First-principles data

Ag3MgSc4 in Pmmm by r²SCAN → occupation n_3d per Sc atom 1.9, centroid of the occupied Sc 3d PDOS (E_F = 0) -1.45 eV, occupation n_4d per Ag atom 9.7, centroid of the occupied Ag 4d PDOS (E_F = 0) -5.27 eV
NbBaSbO6 in P-31c by r²SCAN → occupation n_5p per Ba atom 5.9, DOS-weighted average of E − E_VBM over occupied Ba 5p states -9.81 eV, occupation n_4d per Nb atom 2.5, DOS-weighted average of E − E_VBM over occupied Nb 4d states -3.16 eV, occupation n_5s per Sb atom 0.7, DOS-weighted average of E − E_VBM over occupied Sb 5s states -7.08 eV
GaAg5Ca6 in Cmmm by r²SCAN → occupation n_4d per Ag atom 9.9, centroid of the occupied Ag 4d PDOS (E_F = 0) -4.97 eV, occupation n_4s per Ga atom 1.7, centroid of the occupied Ga 4s PDOS (E_F = 0) -5.78 eV, occupation n_4p per Ga atom 3.4, centroid of the occupied Ga 4p PDOS (E_F = 0) -1.20 eV
ordered Cu3Ta0.5Nb0.5Te4 in P-4m2 by r2SCAN+rVV10 → occupation n_5s per Te atom 1.8, DOS-weighted average of E − E_VBM over occupied Te 5s states -11.35 eV, occupation n_5p per Te atom 4.4, DOS-weighted average of E − E_VBM over occupied Te 5p states -2.97 eV